{"formula": "hydroxylated monoclinic HfO2(-111), with 2.3 terminal OH and 2.3 bridging OH per nm²", "case": "reaction O-[C3H9Si]* + Ru(EtCp)2 → O-Ru(EtCp)* + [C3H9Si]EtCp (Ru(EtCp)2 = bis(ethylcyclopentadienyl)ruthenium) at a full inhibitor layer of (dimethylamino)trimethylsilane (bound by SiMe3(NMe2) + H* → SiC3H9* + C2H7N; 3.1 per nm²), less one molecule per cell,, 1.31 nm² cell, gas at 10 Pa", "xc": "transition-state theory on rev-vdW-DF2//r2SCAN+rVV10", "remark": "not checked against measurements; from a constrained structure, not a true saddle; the reference layer relaxed to a lower form; with estimated vibrations", "log10 of the rate constant from the adsorbed state in s⁻¹ at 250 °C": -27.9}
{"formula": "bare Ru(0001)", "case": "reaction Cu(hfac)2 → C10HCuF12O4* + H* (by C-H scission; Cu(hfac)2 = bis(hexafluoroacetylacetonato)copper) at a full inhibitor layer of (dimethylamino)trimethylsilane (bound by SiMe3(NMe2) → SiC5H14N* + ½ H2; 1.9 per nm²), 1.57 nm² cell", "xc": "rev-vdW-DF2//r2SCAN+rVV10", "remark": "not checked against measurements; an unconfirmed saddle; the inhibitors move aside, over an unknown barrier", "energy of the transition state with respect to the separated reactants [eV]": -0.16, "transition-state energy difference between the inhibited and uninhibited surfaces (inhibited − uninhibited, each at its best site) [eV]": 3.08}
{"formula": "SiOCH, modeled as methylated amorphous SiO₂ with 2.8 Si-CH₃ and 1.4 OH per nm²", "case": "reaction [C2H3O2]* + Ru(acac)2(CO)2 → [C2H3O2]Ru(acac)2(CO)* + CO (Ru(acac)2(CO)2 = bis(acetylacetonato)dicarbonylruthenium) at a full inhibitor layer of acetic acid (bound by AcOH + OH* → C2H3O2* + H2O; 0.7 per nm²), 1.45 nm² surface unit cell, gas-phase pressure of 10 Pa", "xc": "transition-state theory on r2SCAN+rVV10", "remark": "not checked against measurements; crowded by its periodic images; one patch of a glass that a learned potential made; the slab may have a lower form; with estimated vibrations", "log₁₀ of the Arrhenius prefactor for the surface reaction starting from the adsorbed state, in s⁻¹, at 250 °C": 11.7, "log10 of the rate constant from the adsorbed state in s⁻¹ at 250 °C": -16.0}
{"formula": "bare TiN(100)", "case": "reaction Ru(tmm)(CO)3 → Ru(tmm)(CO)2* + CO* (Ru(tmm)(CO)3 = tricarbonyl(trimethylenemethane)ruthenium) at a full inhibitor layer of dichlorodimethylsilane (bound by SiMe2Cl2 → SiC2H6Cl* + Cl*; 1.7 per nm²), less one molecule per cell,, 1.78 nm² cell", "xc": "r2SCAN+rVV10", "remark": "not checked against measurements; from a constrained structure, not a true saddle", "energy of the transition state with respect to the separated reactants [eV]": -0.22, "transition-state energy difference between the inhibited and uninhibited surfaces (inhibited − uninhibited, each at its best site) [eV]": 0.55}
{"formula": "a-Al₂O₃ with a surface OH coverage of 7.2 per nm²", "case": "H2 adsorbed on a full inhibitor layer of butyltrihydroxysilane (bound by Si(nBu)(OH)3 + OH* → SiC4H11O3* + H2O; 3.6 per nm²), 1.11 nm² surface unit cell, gas-phase pressure of 10 Pa", "xc": "transition-state theory on optB88-vdW//r2SCAN+rVV10", "remark": "r2SCAN+rVV10 missed its lab check on layers' densities and losses; one patch of a glass that a learned potential made; the slab has a lower form", "log10 θeq of the intact molecule at 250 °C, neglecting reactions": -7.4}
{"formula": "bare Cu(111)", "case": "dicarbonyl(cyclopentadienyl)cobalt adsorbed on a full inhibitor layer of acetic acid (bound by AcOH → C2H3O2* + ½ H2; 6.7 per nm²), 1.48 nm² cell", "xc": "r2SCAN+rVV10", "remark": "not checked against measurements", "non-dissociative adsorption energy (negative if bound) [eV]": -0.45}
{"formula": "bare W(110)", "case": "tetrakis(dimethylamido)hafnium adsorbed on a full inhibitor layer of diethyl disulfide (bound by Et2S2 → 2 C2H5S*; 2.7 per nm²), 1.48 nm² cell", "xc": "r2SCAN+rVV10", "remark": "not checked against measurements", "non-dissociative adsorption energy (negative if bound) [eV]": -0.73}